First-principles data

Task: estimate the r²SCAN on HSE06 geometries result for an interstitial Mo atom in 4H-SiC (space group P63mc) (4H polytype, charge +1, spin 1/2, about C3v symmetry, nucleus: Si with 4 C at 1.86 to 1.89 Å, 4.91 Å from the atom with the most spin, mean of 3 alike) (remark: the isotropic part lacks core polarization).
Answer: A_iso(²⁹Si) -6.31 MHz and ²⁹Si anisotropic hyperfine parameter b (with A∥ = a + 2b) -0.39 MHz

Task: estimate the r²SCAN on HSE06 geometries result for the complex formed by a Pt substitutional and a S substitutional in diamond cubic Si (space group Fd-3m) (charge -1, spin 1/2, about Cs symmetry, nucleus: Si with 1 S at 2.20 Å and 3 Si at 2.32 to 2.39 Å, 3.73 Å from the atom with the most spin, mean of 2 alike) (remark: this charge is never the stable one; the isotropic part lacks core polarization).
Answer: A_iso(²⁹Si) -15.8 MHz and ²⁹Si anisotropic hyperfine parameter b (with A∥ = a + 2b) -1.15 MHz